DFT results

HSE06 predicts that rhombohedral LiO6ScSn2 in R3 (uniaxial [0001] strain of -2.4%) (remark: without LO-TO splitting) has an ω_max(Γ) of 727 cm-1.
optB88-vdW gives orthorhombic CH3Cl in Cmc2_1 (3 GPa) (remark: without LO-TO splitting) an ω_max(Γ) of 3083 cm-1.
r²SCAN gives CsRb3S2 in P-4m2 (remark: without LO-TO splitting) an ω_max(Γ) of 179 cm-1.
PBEsol gives Ga4AlBP6 in P3m1 (remark: without LO-TO splitting) an ω_max(Γ) of 717 cm-1.
r²SCAN predicts that trigonal CaIO6Tl in P312 (remark: without LO-TO splitting) has an ω_max(Γ) of 692 cm-1.
r²SCAN predicts that tetragonal Hg4S3Te in P-4m2 (remark: without LO-TO splitting) has an ω_max(Γ) of 251 cm-1.
rVV10 gives trigonal Se6Ti2Zr in P-3m1 (uniaxial [1-100] strain of -1.2%) (remark: without LO-TO splitting) an ω_max(Γ) of 277 cm-1.
PBEsol predicts that tetragonal As4Cd2GeSi in I-4 (1.5 GPa) (remark: without LO-TO splitting) has an ω_max(Γ) of 382 cm-1.